[LDA] chalcopyrite-type CuPN2, (110) surface plane, 9.3 Å film: valence band maximum below the vacuum level = 5.99 eV
[GGA-PBE] GaTaO4 (Pmc21), (010) surface, 5.0 Å film: valence band maximum below the vacuum level = 7.88 eV
[GGA-PBE] CsCl-type cesium bromide (Pm-3m), (110) surface plane, 12.0 Å film: valence band maximum below the vacuum level = 5.19 eV; vs measured: CsBr (Pm-3m): ionisation energy = 7.29 eV (photoelectric threshold)
[WC] LaBO3, (010) film, about 8 Å thick: valence band maximum below the vacuum level = 6.16 eV
[r²SCAN] Pb2SSe (P4/nmm), (100) surface plane, 4.2 Å film: valence band maximum below the vacuum level = 4.97 eV
[GGA-PBE] Sc6Se3Te2S4, 2D sheet: valence band maximum below the vacuum level = 6.17 eV
[GGA-PBE] NaAg4Br5 (C2/m), (100) surface, 17.9 Å film: valence band maximum below the vacuum level = 6.04 eV
[HSEsol] HfTiO4 (P2/c), (001) surface, 7.7 Å film: valence band maximum below the vacuum level = 7.13 eV
[LDA] CdTeMoO6 (P-421m), sheet, 1 layer: valence band maximum below the vacuum level = 8.18 eV
[GGA-PBE] LiAgTe (F-43m), (110) surface plane, 4.6 Å film: valence band maximum below the vacuum level = 4.32 eV
[GGA-PBEsol] cesium calcium bromide (P63/mmc), (10-10) surface plane, 20.0 Å film: valence band maximum below the vacuum level = 6.10 eV
[LDA+SOC] BiSbTe3 (R3m), 2D sheet, 1 layer: valence band maximum below the vacuum level = 5.22 eV
[r²SCAN] RbTiPBr2 (P-6m2), (11-20) surface plane, 4.2 Å film: valence band maximum below the vacuum level = 3.63 eV
[HSE06@PBE] silver indium sulfide (Pna21), (100) surface plane, 10.5 Å film: valence band maximum below the vacuum level = 6.50 eV
[LDA] LaYO3 (C2/m), (001) surface, 17.2 Å film: valence band maximum below the vacuum level = 5.32 eV
[PBE+D3(BJ)] Zn2PBr (R3m), 2D sheet, 2 layers (remark: doubtful): valence band maximum below the vacuum level = 4.11 eV
[r²SCAN] cubic strontium fluoride, (111) surface plane, 9.9 Å film: valence band maximum below the vacuum level = 8.09 eV; vs measured: SrF2 (Fm-3m): ionisation energy = 10.96 eV (printed as work function, counted from valence band top)
[GGA-PBEsol] In2SeS, sheet: valence band maximum below the vacuum level = 6.17 eV
[vdW-DF2] InGaSe2 (Cm), 2D sheet, 2 layers (remark: doubtful): valence band maximum below the vacuum level = 5.75 eV
[GGA-PBEsol] Cd3SSeTe (P3m1), (11-20) surface plane, 6.5 Å film: valence band maximum below the vacuum level = 5.55 eV
[GGA-PBEsol] AlVC2 (P63mc), (11-20) surface, 6.6 Å film: valence band maximum below the vacuum level = 4.62 eV
[HSE06@PBE] In2AlAsSb2 (Imm2), (010) surface, 19.8 Å film: valence band maximum below the vacuum level = 4.83 eV
[PBEsol+D3] Bi3SbSeTe5 (Cm), (010) surface plane, 8.6 Å film: valence band maximum below the vacuum level = 4.60 eV
[GGA-PBEsol] aluminum oxide, (0001)-oriented film, about 9 Å thick, with Ga for the outermost Al: valence band maximum below the vacuum level = 6.38 eV
[rev-vdW-DF2] PbBrI (P3m1), sheet, 1 layer (remark: doubtful): valence band maximum below the vacuum level = 6.98 eV
[LDA] titanium trisulfide, neutral missing sulfur atom (v_{S}) (3-fold site) in a sheet, 32-atom cell (remark: doubtful): valence band maximum below the vacuum level = 5.45 eV
[vdW-DF2] trigonal lithium niobate, (11-20) surface plane, 10.4 Å film: valence band maximum below the vacuum level = 7.00 eV
[r²SCAN] HgZnSeTe (P3m1), (11-20) surface plane, 4.3 Å film: valence band maximum below the vacuum level = 5.80 eV
[PW91] Al2NP (P3m1), (11-20) surface plane, 5.2 Å film: valence band maximum below the vacuum level = 5.27 eV
[GGA-PBE] ZrSeS, sheet: valence band maximum below the vacuum level = 5.85 eV
[GGA-PBE] 2H-zinc sulphide, (10-10) surface plane, 16.4 Å film: valence band maximum below the vacuum level = 5.97 eV; vs measured: ZnS (phase not stated): ionisation energy = 7.5 eV (photothreshold)
[PW91] Ga2Al3As2Sb3 (Cm), (010) surface plane, 6.4 Å film: valence band maximum below the vacuum level = 4.88 eV